Simulation summary

1. gallium(III) nitride, substitutional Ru impurity at the Ga site (Ru_Ga), charge -1, spin 2, about Cs symmetry, nucleus: Ga with 4 N at 1.90 to 1.97 Å, 3.16 Å from the atom with the most spin, mean of 2 alike: DD-PBE0 on HSE06 geometries (remark: the ground state is unsure; the isotropic part lacks core polarization) A_iso(⁶⁹Ga) 8.78 MHz, anisotropic part (A∥ − a_iso)/2 of the ⁶⁹Ga hyperfine interaction 0.70 MHz
2. beta-gallia, substitutional As impurity at the Ga site (As_Ga), charge +1, spin 1/2, on the Ga site with 4 O at a mean 1.84 Å, about Cs symmetry, nucleus: Ga with 6 O at 1.92 to 2.11 Å, 3.54 Å from the atom with the most spin, mean of 2 alike: HSE06 (remark: this charge is never the stable one; the isotropic part lacks core polarization) A_iso(⁶⁹Ga) 52.2 MHz, anisotropic part (A∥ − a_iso)/2 of the ⁶⁹Ga hyperfine interaction 2.18 MHz